DFT results

Ba2AgAu (space group Amm2) was studied in DFT-PBEsol, where its logarithmic average phonon frequency ω_log equals 7.1 meV and its electron–phonon coupling constant times mean square phonon energy equals 20 meV².

α-disodium disilicate was studied in the Bethe-Salpeter equation (on r2SCAN's bands, from G0W0's gap), where its calculated first bright exciton energy (based on the G0W0 gap) equals 7.20 eV.

Within hybrid DFT (HSE06), thallium bismuth diselenide (space group R3m, rhombohedral) is found to have a calculated electronic band gap of 0.7 eV.

Within r2SCAN+rVV10, SrPd2Ga3 (space group P6/mmm) is found to have a magnetic moment of 0.0 Bohr magnetons per atom.

CsYO₂ (space group P6₃/mmc, hexagonal) was studied in r2SCAN+rVV10, where its E_form equals -3.0 eV/atom.

NaOH (space group Imm2) was studied in DFT (r2SCAN), where its high-frequency relative permittivity equals 2.28, its frequency of the lowest Γ-point optical mode equals 141 cm⁻¹, its highest zone-centre vibrational frequency including the LO shift equals 3750 cm⁻¹ and its mean polar phonon frequency equals 172 cm⁻¹.

Cs₂AgIrF₆ (space group Fm-3m, cubic) was studied in DFT (r2SCAN), where its clamped-ion permittivity ε∞ computed with the r2SCAN functional equals 2.96.

Within r2SCAN+rVV10, K₃Pd₂AuH₇ (space group Pmmm, orthorhombic) is found to have a plasma frequency anisotropy (ωp,max − ωp,min) of 6.72 eV.

plutonium hexaboride (space group Pm-3m, cubic) was studied in DFT (r2SCAN), where its magnetic moment equals 0.0 Bohr magnetons per atom.

Within DFT (r2SCAN), dhcp FeH (space group P63/mmc) is found to have a volume per atom of 7 Å^3/atom.

Within hybrid DFT (HSE06), Li₃(CN₂)(OCN) (space group P3m1, trigonal) is found to have a calculated electronic band gap of 4.2 eV.

Within hybrid DFT (HSE06), ScMoO₄ (space group C2/m, monoclinic) is found to have a calculated lowest direct bandgap of 1.99 eV.

Mg₂Rh (space group I4/mmm, tetragonal) was studied in DFT (r2SCAN), where its ρph(300 K) along the best-conducting direction (r2SCAN) equals 4.96 uOhm cm, its resistivity anisotropy ρ_max/ρ_min (r2SCAN) equals 1.4, its electrical resistivity due to phonon scattering at 77 K, calculated with Ziman's formula and the r2SCAN functional equals 0.94 uOhm cm, its r2SCAN phonon-limited TCR at 300 K equals 0.371 % per K, its τ_Drude (300 K, r2SCAN) equals 25.8 fs and its unscreened plasma frequency ωp from the r²SCAN functional equals 5.56 eV.

Within DFT (r2SCAN), YSb₃ (space group Pm-3m, cubic) is found to have a magnetic moment of 0.0 Bohr magnetons per atom.

Within a learned potential, which relaxed it where DFT didn't, BaCoSi (space group Pnma, orthorhombic) is found to have an equilibrium volume predicted by a machine-learned interatomic potential of 24.46 Å^3/atom, a ML-potential formation energy at its own relaxed geometry of -0.345 eV/atom and an energy above the convex hull after relaxation with a machine-learned potential alone of 91 meV per atom.

BaHgSe₂ (space group Pnma, orthorhombic) was studied in r2SCAN+rVV10, where its magnetic moment equals 0.0 Bohr magnetons per atom.

Ca₂Mg₂Zn (space group I4/mmm, tetragonal) was studied in DFT-PBEsol, where its density equals 2.50 g/cm3 and its density of states at the Fermi energy equals 0.60 per eV per atom.

Within hybrid DFT (HSE06), BiAsTeS₂ (space group R3m, rhombohedral) is found to have a calculated electronic band gap of 1.0 eV.

Within r2SCAN with independent particles and HSE06's gap, where absorption reaches 1 per μm, cadmium metatitanate (space group Pnma, orthorhombic) is found to have a threshold energy hν for an absorption coefficient of 1 per micron of 3.94 eV.

Within Boltzmann equation in PET-MAD, on a structure that the potential relaxed and DFT didn't, lithium digermanate (space group Pmn2₁, orthorhombic) (temperature: 300) is found to have an average κL at 300 K (MLIP, BTE) of 7.56 W m⁻¹ K⁻¹, a lattice thermal conductivity along the most conductive direction at 300 K from the Boltzmann transport equation with a machine-learned potential of 9.14 W m⁻¹ K⁻¹, a lowest directional lattice thermal conductivity at 300 K from the Boltzmann transport equation with a machine-learning interatomic potential of 4.63 W m⁻¹ K⁻¹, a ratio of maximum to minimum directional lattice thermal conductivity at 300 K from the Boltzmann transport equation with a machine learning interatomic potential of 1.97, a direction-averaged LTC in the isotopically pure limit at 300 K (MLP-based phonon BTE) of 7.67 W m⁻¹ K⁻¹ and a mean ratio of phonon linewidth to phonon frequency at 300 K from the Boltzmann equation with MLIP force constants of 2.7 %.

GaAsCl (space group P-3m1, trigonal) was studied in r2SCAN+rVV10, where its volume per atom equals 26 Å^3/atom.

Within r2SCAN with spin-orbit coupling, AgAlTe2 (space group P-4m2) is found to have a r²SCAN spin-splitting energy ΔE at the VBM of 0.000 meV, a valence-band-edge Rashba constant calculated with r²SCAN of 0.09 eV Å, a r2SCAN spin splitting at the conduction band minimum of 1 meV, a Rashba parameter at the conduction band minimum (r2SCAN) of 0.16 eV Å and a fraction of the CBM spin texture along a single axis (r2SCAN) of 50 %.

Within DFT (r2SCAN), L21 Ru₂NbAl is found to have a volume-normalized absorption cross-section of a small spherical particle in water, averaged over λ = 400–700 nm of 4.5 μm² per μm³.

trichlorotriazine (space group C2/c, monoclinic) was studied in the Bethe-Salpeter equation (on r2SCAN's bands), where its total oscillator strength of the lowest bright exciton equals 0.20 per nm³, its ΔEST equals 254.7 meV, its f_osc (first bright exciton, optimal polarization) equals 0.6 per nm³, its lowest singlet exciton binding energy from the Bethe–Salpeter equation equals 2.641 eV and its first bright exciton energy above S1 equals 282 meV.